Compound & Space group & Case & measured & Method & Remark & Electron affinity [eV] \\
\hline
CdMnTe$_2$(100) & Pmn2$_1$ & 6.9 Å thick & - & PBE & not the ground state & 4.29 \\
Bi$_2$InSbTe$_6$ & Pm & two-dimensional crystal, 2-layer slab & - & PBE+D3 & doubtful & 4.83 \\
PbSeO$_3$ & P2$_1$/m & two-dimensional crystal, 2-layer slab & - & LDA & - & 3.11 \\
Al2O3 & R3m & (11-20) surface, 4.5 Å film & Al2O3 (amorphous): electron affinity = 3 eV & LDA & - & 3.95 \\